Simulation summary

Crystal & Case & Functional & Remark & Result \\
\hline
amorphous mixed oxide of indium, gallium and zinc in the atomic proportions 5:1:6 & O atom (bonded to 1 In and 3 Zn; 3.49 Å from the defect) at an O vacancy holding one H (charge +1; as H on metal; the missing O was bonded to 3 In and 1 Zn; nearest metals Zn at 2.0 Å, In at 2.3 Å, In at 2.4 Å, In at 2.8 Å and In at 2.8 Å) & LAK on r2SCAN geometries & such values missed their lab check; a learned potential made the glass & ¹⁷O NMR quadrupolar coupling parameter C_Q -1.42 MHz \\
an extra Ta atom in amorphous W39Si23N38 & relaxed from the largest voids, mean over sites & r²SCAN & a learned potential made the glass & Bader charge of Ta at the saddle point of the lowest-barrier hop 1.87 e; QTAIM atomic volume of Ta at the saddle point of the hop with the smallest migration barrier 13.0 Å3; μ(Ta) at the saddle point, lowest-barrier hop 0 μ_B; first-neighbor distance of Ta at the saddle of the hop with the lowest activation energy 2.05 Å \\
amorphous In-Ga oxide (In:Ga = 1:2) & O atom (bonded to 1 In and 2 Ga; 2.95 Å from the defect) at an O vacancy holding one H (charge -1; as H on metal; the missing O was bonded to 1 In and 2 Ga; nearest metals Ga at 1.7 Å, Ga at 1.9 Å, In at 2.2 Å, In at 3.2 Å and Ga at 3.5 Å) & r²SCAN & not checked against measurements; a learned potential made the glass; the structure isn't a minimum in HSE06; metals trap two of the electrons, and in HSE06 such forms are almost never as stable as charge +1; without the cell's charged background, about 0.2 eV higher per unit of positive charge; with the core hole its sign may differ & initial-state contribution to the O 1s binding energy shift from the average over O atoms in the defect-free film 0.19 eV; initial-state contribution to the O 1s binding energy shift, referenced to the same atom with no defect present -0.01 eV \\
B at the C site with added H near the interface between SiO2 and 4H-SiC(11-20) & 2.2 Å into the 4H-SiC from interface 1 & HISS & one site in one model; one charge is only metastable; the passivant doesn't stay bonded at the defect; the same calculation in HSE06 missed its lab check & (-1/-2) charge transition level above the VBM of 4H-SiC 3.87 eV \\
cyclo-C(CH3)(O)CHCCCH adsorbed on Rh(100) & - & rev-vdW-DF2 & - & d(O_ads–Rh_surf), shortest 2.13 Å; d(C_ads–Rh_surf), shortest 2.03 Å; maximum C–C bond distance in the adsorbate 1.55 Å; C–O bond length in the adsorbate 1.49 Å \\
sapphire (Al2O3) & Hf_Al-Ca_Al complex, charge +2, spin 1, about C1 symmetry, nucleus: Hf with 6 O at 2.00 to 2.08 Å, part of the defect, 5.36 Å from the atom with the most spin & PBEsol on HSE06 geometries & the isotropic part lacks core polarization & isotropic component of the ¹⁷⁷Hf hyperfine tensor -0.53 MHz; dipolar ¹⁷⁷Hf hyperfine coupling constant T (A∥ = a_iso + 2T) 0.03 MHz \\
amorphous mixed oxide of indium, gallium and zinc in the atomic proportions 1:3:6 & O atom (neighbours Zn at 1.88 Å (which has 4 O), Zn at 1.89 Å (4 O), Zn at 1.92 Å (3 O), Zn at 2.37 Å (4 O); 2.66 Å from the defect) at interstitial H (charge -1; as H on metal; nearest metals Zn at 1.7 Å, Zn at 1.7 Å, Zn at 3.1 Å, Zn at 3.1 Å and Zn at 3.3 Å) & LAK on r2SCAN geometries & such values missed their lab check; a learned potential made the glass; usually not the lowest form at this charge & ¹⁷O NMR quadrupolar coupling parameter C_Q 2.14 MHz; asymmetry parameter η of the electric field gradient tensor 0.37 \\
bare Si0.5Ge0.5(100) with buckled dimers (p(2×2)) & etch step PF3(g) → F (on 1 Si) + PF2 (on 1 Ge) (PF3 breaking its P-F bond), 1.22 nm² cell & r2SCAN+rVV10 & its k-points omit Γ, so the gap may be too wide; one random arrangement of the alloy & pre-reaction highest occupied energy level of the slab with respect to vacuum -5.29 eV; pre-reaction lowest unoccupied energy level of the slab with respect to vacuum -4.72 eV \\